Computed values

GaAl2B2P5 in R3m, No. 160
functional: DFT-PBEsol
directional harmonic mean hole mass ⟨1/mh*⟩⁻¹: 0.354 m_0
modulus of rigidity (Hill average): 61.88 GPa
Young's modulus (Voigt–Reuss–Hill average): 154.8 GPa
elastic tensor component C11: 184.2 GPa
elastic tensor component C12: 53.74 GPa

TiRuIrSn in I-4m2, No. 119
functional: PET-OMAD-S (machine-learned potential)
V/N: 15 Å3/atom